With DFT (PBEsol), we obtain for the point defect C_{i} (q = 0) in orthorhombic CaMg14Mn [Amm2, #38] (32-atom cell) a largest shift of a host atom of 0.290 Å.
With DFT (PBEsol), we obtain for the point defect As_{i} (q = 0) in rhombohedral ordered In0.5Ga0.5P0.25As0.75 [R3m, #160] (32-atom cell) a largest shift of a host atom of 1.412 Å.
Calculations on the point defect Li_{i} (q = 0) in monoclinic ordered Na0.5Li0.5Ga4 [C2/m, #12] (30-atom cell) with r2SCAN meta-GGA yield a largest shift of a host atom of 1.282 Å.
With DFT (PBEsol), we obtain for the point defect Li_{i} (q = 0) in trigonal GeSi2 [P3m1, #156] (24-atom cell) a largest shift of a host atom of 0.101 Å.
Calculations on a neutral N interstitial in GaAlN2 [R-3m] (32-atom cell) with DFT (PBEsol) yield a largest shift of a host atom of 0.631 Å.
Calculations on the point defect V_{O} (q = 0) (site 2 of 4) in monoclinic LaYTa2O8 [P2, #3] (24-atom cell) with DFT (PBE) yield a largest shift of a host atom of 0.296 Å.
With DFT (PBE), we obtain for the point defect H_{i} (q = 0) in Cu (27-atom cell) a largest shift of a host atom of 0.039 Å.
With DFT-LDA, we obtain for the point defect Ge_{i} (q = 0) in monoclinic ordered Ge0.3Si0.7 [Cm, #8] (30-atom cell) a largest shift of a host atom of 0.197 Å.
Calculations on the point defect He_{i} (q = 0) in trigonal ordered Ga0.5Al0.5Sb [P3m1, #156] (36-atom cell) with r2SCAN meta-GGA yield a largest shift of a host atom of 0.038 Å.
Calculations on the point defect H_{i} (q = 0) in hcp Rh [P63/mmc, #194] (36-atom cell) with DFT (PBE) yield a largest shift of a host atom of 0.039 Å.
With DFT (PBEsol), we obtain for the point defect Cu_{i} (q = 0) in trigonal ordered CdS0.5Se0.5 [P3m1, #156] (36-atom cell) a largest shift of a host atom of 0.477 Å.
Calculations on a neutral H interstitial in BaCuB2O5 [C2] (27-atom cell) with DFT (PBE) yield a largest shift of a host atom of 0.710 Å.